DFT results

Calculations on Co₅Ga₈ [Pm3̄m] with DFT-r2SCAN yield a calculated VBM–CBM gap of 0.00 eV.

Calculations on Ta₃Fe₂Si [P3̄m1] with DFT-r2SCAN yield a formation energy from the elements of -0.13 eV per atom.

Calculations on AgNbSiS₄ [Pm] with r2SCAN+rVV10 yield a magnetic moment of 0.00 Bohr magnetons per atom.

With DFT-r2SCAN, we obtain for HfAlC [P4/nmm] a magnetic moment of 0.00 Bohr magnetons per atom.

Calculations on PbSiH₃ [P3̄m1] with r2SCAN+rVV10 yield an average volume per atom of 19.9 Å³/atom.

Calculations on Zn₃GeO₅ [R3̄m] with DFT-r2SCAN yield a volumetric mass density of 6.27 g/cc, a decomposition energy (negative if stable) of 52 meV atom⁻¹ and a cohesive energy per atom of 4.18 eV per atom.

With r2SCAN+rVV10, we obtain for InSbO₃ [P2₁/c] a volumetric mass density of 6.69 g/cc, a decomposition energy (negative if stable) of 95 meV atom⁻¹ and a cohesive energy per atom of 4.38 eV per atom.

Calculations on Cr₅Po₂Te₆ [P3̄m1] with DFT-r2SCAN yield a volumetric mass density of 6.99 g/cc, a decomposition energy (negative if stable) of 17 meV atom⁻¹, a cohesive energy per atom of 3.10 eV per atom and an electronic density of states at the Fermi level N(EF) of 0.30 per eV per atom.

Calculations on Zn₂Ru₂O₅ [C2/m] with DFT-r2SCAN yield a calculated VBM–CBM gap of 0.75 eV.

Calculations on NbIn₅Al [P1̄] with DFT-r2SCAN yield a magnetic moment of 0.00 Bohr magnetons per atom.

Calculations on Y₃NiHfN₅ [P1̄] with DFT-r2SCAN yield an average volume per atom of 12.7 Å³/atom.

Calculations on the Li₆SrLa₄V₈O₂₄(100) surface [P2] with DFT-r2SCAN yield a specific surface energy of 1.08 J m-2.